Calculated properties

[r2SCAN+rVV10] orthorhombic CrRb2I4 [#64]: density = 4.20 g/cm³, energy above competing phases = 8 meV/atom, cohesive energy = 2.83 eV/atom
[DFT (r2SCAN)] hexagonal Ni4Ti5 [#193]: density = 6.28 g/cm³, energy above competing phases = 99 meV/atom, cohesive energy = 4.93 eV/atom, states at Fermi level = 1.04 per eV per atom
[DFT (r2SCAN)] tetragonal TaLaNaKO5 [#129]: density = 5.51 g/cm³, energy above competing phases = -39 meV/atom, cohesive energy = 6.11 eV/atom
[DFT-PBE] hexagonal Mn4Cr3C3 [#186], no spin: density = 7.55 g/cm³, cohesive energy = 5.24 eV/atom, states at Fermi level = 0.94 per eV per atom
[rev-vdW-DF2] WSeS [R3m]: density = 8.46 g/cm³, energy above competing phases = 12 meV/atom
[DFT-PBE] tetragonal Cu5Ir4Ta [#123]: density = 15.53 g/cm³, energy above competing phases = 50 meV/atom, cohesive energy = 5.73 eV/atom, states at Fermi level = 0.55 per eV per atom
[r2SCAN+rVV10] tetragonal MnLi2Se2 [#111]: density = 3.68 g/cm³, cohesive energy = 3.54 eV/atom
[DFT (r2SCAN)] rock-salt CdTe [Fm-3m]: density = 7.08 g/cm³, energy above competing phases = 168 meV/atom, cohesive energy = 2.07 eV/atom, states at Fermi level = 0.42 per eV per atom [observed: CdTe (F-43m): density 5.86 g/cm³ (300 K), cohesive energy 2.2 eV per atom]
[DFT (r2SCAN)] monoclinic ScNa3Cl6 [#14]: density = 2.31 g/cm³, energy above competing phases = -2 meV/atom, cohesive energy = 3.75 eV/atom
[DFT-PBE] orthorhombic Mn2BiAgO6 [#74]: density = 7.19 g/cm³, energy above competing phases = 121 meV/atom, cohesive energy = 4.37 eV/atom, states at Fermi level = 0.39 per eV per atom
[DFT-PBE] cubic MgYbTm2 [#225]: density = 7.79 g/cm³, energy above competing phases = 57 meV/atom, states at Fermi level = 0.81 per eV per atom
[r2SCAN+rVV10] monoclinic Al3SbSe4 [#11]: density = 4.13 g/cm³, energy above competing phases = 30 meV/atom, cohesive energy = 3.92 eV/atom